Calculated properties

| Formula | Case | Method | Remark | Result |
|---|---|---|---|---|
| dissociation of adsorbed N2H4 into adsorbed NH2NH and H on F-precovered Mo(110) (10.7 F atoms per nm²) | 1.12 nm² cell | r2SCAN+rVV10//rev-vdW-DF2 | not checked against measurements; the layer has a lower arrangement that the search missed | reaction energy relative to isolated adsorbed species, without coadsorbate interactions -0.82 eV |
| bare Ru(0001) | reaction RuCp2 → C10H9Ru* + H* (by C-H scission; RuCp2 = bis(cyclopentadienyl)ruthenium), 1.01 nm² cell | r2SCAN+rVV10 | not checked against measurements | ΔE_r for forming the adsorbed products from the non-interacting reactants -2.67 eV |
| reaction cod* → cyclo[CCH2CH2CHCHCH2CH2CH]* + H* on Al-terminated θ-CuAl2(001) | cod: 1,5-cyclooctadiene | RPBE//rev-vdW-DF2 | not checked against measurements | reaction energy relative to isolated adsorbed species, without coadsorbate interactions 0.46 eV |
| methylated amorphous SiO2 (a model of SiOCH), with 2.8 Si-CH3 and 1.4 OH per nm² | reaction CoCp(CO)2 → Co(C5H5)(CO)* + CO (CoCp(CO)2 = dicarbonyl(cyclopentadienyl)cobalt), 1.45 nm² cell | ωB97M-V//r2SCAN+rVV10 | not checked against measurements; one patch of a glass that a learned potential made; the slab may have a lower form | ΔE_r for forming the adsorbed products from the non-interacting reactants 0.91 eV; net reaction energy with reactants and products at infinite separation 0.99 eV; desorption energy of the gaseous by-product 0.08 eV |
| a-Si3N4 (NH2 areal density = 4.3 nm⁻², NH areal density = 4.3 nm⁻²) | etch step (*N)3Si(NH2) + HF(g) → (*N)2SiF(NH2) + *NH (HF breaking the Si-N back bond), initial coordination shell of the reacting Si: 4 N at 1.72, 1.75, 1.77 and 1.77 Å, scissile bond 1.77 Å, supercell area 1.16 nm² | rev-vdW-DF2//r2SCAN+rVV10 | not checked against measurements; its edge-sharing tetrahedra may be unusually reactive; one patch of a glass that a learned potential made; one site of one small amorphous model; the surface is metastable, as it has a lower form | E_rxn (product minus isolated reactants) -1.04 eV |
| CH4* decomposition into CH3* and H* on rhodium (111) precovered with 7.9 CH3 nm⁻² | cell cross-section 1.01 nm^2 | rev-vdW-DF2 | not checked against measurements; the layer rearranges into a higher form than its reference, and a lower one may exist; the search may have missed a lower arrangement of the layer | reaction energy relative to isolated adsorbed species, without coadsorbate interactions 1.24 eV |
| (111) surface of iridium carrying 8.8 F per nm² on the terrace | etch step *IrF3 + *F → IrF4(g) (the Ir is an adatom, and takes F from the terrace), 1.02 nm^2 surface supercell | rev-vdW-DF2//r2SCAN+rVV10 | not checked against measurements | ΔE to the adsorbed final state, prior to desorption 0.60 eV; reaction energy with the product kept adsorbed in its lowest-energy geometry found 0.54 eV |
| amorphous Si2N2O surface terminated with 1.7 NH2, 3.4 OH and 3.4 NH groups per nm² | reaction O-H* + SiH4 → O-SiH3* + H2, simulation cell cross-section 1.18 nm² | ωB97M-V//r2SCAN+rVV10 with a CCSD(T) cluster correction | not checked against measurements; its edge-sharing tetrahedra may be unusually reactive; one patch of a glass that a learned potential made; the gaseous product is hardly bound there; the slab has a lower form | ΔE_r for forming the adsorbed products from the non-interacting reactants -0.99 eV |